| Compound | Symmetry | System | Theory | Density of states within about 0.2 eV of the Fermi level [states/eV per atom] |
|---|---|---|---|---|
| Zr2Ir6B | Fm-3m | (111) surface, 18.6 Å film | hybrid DFT (HSE06) | 0.291 |
| Y3PSe2 | - | (10-10) film, about 14 Å thick ({211} on the underlying cubic axes), with In for the outermost Y | HISS | 0.175 |